{"compound": "reaction Rh(C2H4)2(Cp)* → Rh(C2H4)(Cp)* + C2H4* on Rh(100)", "method": "rev-vdW-DF2", "remark": "this method missed its lab check; an adsorbate's ring lies on the surface, and has nearly left its metal; an earlier saddle may be higher", "activation barrier from the adsorbed reactant [eV]": 0.03}
{"compound": "dissociation step *IrCl(CO)3 → *IrCl(CO)2 + *CO on Al/Ir(111) with 11.6 Al atoms per nm² already on the surface", "system": "in-plane cell area 1.03 nm²", "method": "RPBE//rev-vdW-DF2", "remark": "the surface itself rearranges; an adsorbed state may be short-lived; it may split as it lands; the search may have missed a lower arrangement of the layer; the path may rise further; only an estimate, as no saddle converged; further bonds break past the saddle", "activation barrier from the adsorbed reactant [eV]": 1.58}
{"compound": "the reaction Ru(CH2CHCHCH2)(PhEt)* → Ru(CH2CHCHCH)(PhEt)* + H* on Ru(0001) precovered with 7.5 NH per nm²", "system": "1.59 nm² cell, PhEt: ethylbenzene", "method": "rev-vdW-DF2", "remark": "this method missed its lab check on clean surfaces' barriers; an adsorbate's ring lies on the surface, and has nearly left its metal; the layer has a lower arrangement that the search missed; the barrier may be far too high, as the path may not begin at the reactant's lowest pose", "activation barrier from the adsorbed reactant [eV]": 1.17}